Simulation summary

Task: estimate the r²SCAN with HSE06 band edges result for Si vacancy in Ag2CdSiS4 [Pmn21] (in the growth that favours it most) (remark: further charges may be stable).
Answer: defect formation energy with EF halfway between the VBM and CBM 2.15 eV

Q: What does r²SCAN+rVV10 with HSE06 band edges give for a Pr_Ca center in Ca2Sb2S5 [P21/c, No. 14] (4e site, x = 0.33, y = 0.23, z = 0.17, in the growth limit that most favours the defect) (remark: further charges may be stable)?
A: The defect formation energy with EF halfway between the VBM and CBM is 0.26 eV.

Q: What does r²SCAN with HSE06 band edges give for N vacancy in Ca3VN3 [Cmcm] (site 8g at 0.19 0.62 0.25, in the growth that favours it most)?
A: The defect formation energy with EF halfway between the VBM and CBM is 0.93 eV.

Task: estimate the r²SCAN+rVV10 with HSE06 band edges result for a F_Te center in ordered AgGaTe1.5Se0.5 [C2, No. 5] (Wyckoff 2a (0, 0.71, 0), at the chemical potential limit that most favors the defect).
Answer: defect formation energy with EF halfway between the VBM and CBM 1.81 eV

Q: What does r²SCAN with HSE06 band edges give for a v_Bi center in Bi6HfO8(PO4)2 [C2, No. 5] (4c position, (x, y, z) = (0.18, 0.56, 0.02), growth chemical potentials minimizing the defect's E_form)?
A: The defect formation energy with EF halfway between the VBM and CBM is 1.64 eV.

Q: What does r²SCAN+rVV10 with HSE06 band edges give for a Ge_Sb center in calcium antimonide Ca2Sb [I4/mmm, No. 139] (under the most favorable growth conditions for the defect) (remark: further charges may be stable)?
A: The defect formation energy with EF halfway between the VBM and CBM is 0.61 eV.

Task: estimate the r²SCAN with HSE06 band edges result for an Al_Mg center in silver magnesium gallium sulfide AgMg2GaS4 [I-42m, No. 121] (under the most favorable growth conditions for the defect) (remark: further charges may be stable).
Answer: defect formation energy with EF halfway between the VBM and CBM 0.19 eV

Q: What does r²SCAN+rVV10 with HSE06 band edges give for Cl on S's site in Rb2S2 [P-62m] (site 4h at 1/3 2/3 0.18, in the growth that favours it most) (remark: further charges may be stable)?
A: The defect formation energy with EF halfway between the VBM and CBM is 0.69 eV.